{"compound": "indium gallium zinc oxide (ZnInGaO4)", "space_group": "R3m", "system": "substitutional phosphorus on the oxygen site (P_O), ordered cell, site: O (nearest neighbors 3 Ga, 1 Zn), charge state: -1, defect conc.: 1e20 cm^-3, carrier scattering excluded", "method": "PBEsol (partly with r²SCAN force constants) + T-matrix and Boltzmann transport", "remark": "the same calculation in r2SCAN missed its lab check on dopants that give free carriers; the defect's scattering is probably a little low; the real, disordered material conducts heat much less well", "mean defect-induced phonon scattering rate at 0.5 THz [ns⁻¹]": 0.12, "mean defect-induced phonon scattering rate at 1 THz [ns⁻¹]": 3.0, "mean defect-induced phonon scattering rate at 1.5 THz [ns⁻¹]": 45, "mean defect-induced phonon scattering rate at 2 THz [ns⁻¹]": 200, "mean defect-induced phonon scattering rate at 3 THz [ns⁻¹]": 85, "mean defect-induced phonon scattering rate at 4 THz [ns⁻¹]": 94}
{"compound": "MgO", "space_group": "Fm-3m", "system": "Rh on Mg's site, charge +1, no free-carrier scattering, 1e20 defects/cm³", "method": "HSE06 (partly with r²SCAN force constants) + T-matrix and Boltzmann transport", "remark": "the same calculation in r2SCAN missed its lab check on dopants that give free carriers; the defect's scattering is probably a little low", "mean defect-induced phonon scattering rate at 2 THz [ns⁻¹]": 0.98, "mean defect-induced phonon scattering rate at 3 THz [ns⁻¹]": 5.3, "mean defect-induced phonon scattering rate at 4 THz [ns⁻¹]": 21, "mean defect-induced phonon scattering rate at 6 THz [ns⁻¹]": 120, "mean defect-induced phonon scattering rate at 8 THz [ns⁻¹]": 63, "mean defect-induced phonon scattering rate at 12 THz [ns⁻¹]": 97}